DFT results

At the DFT (PBEsol) level, PtPdGa2 (P4/mmm) (remark: doubtful) shows a c of 6.125 Å.
According to PET-OMat-S (machine-learned potential), trigonal Cd<sub>2</sub>Zn<sub>2</sub>S<sub>3</sub>Se (P3m1, trigonal) has an average volume per atom of 24.0 Å^3/atom.
At the DFT (PBEsol) level, tetragonal LiMgP (lithium magnesium phosphide) (P4/nmm, tetragonal) shows a lowest q = 0 optical phonon frequency ν<sub>opt</sub> (minus sign if imaginary) of 160.9 1/cm.
According to r2SCAN meta-GGA, tetragonal tungsten(VI) oxide (P4/ncc, tetragonal) (remark: doubtful) has a hole conductivity effective mass (directional harmonic mean) of 1.811 mₑ.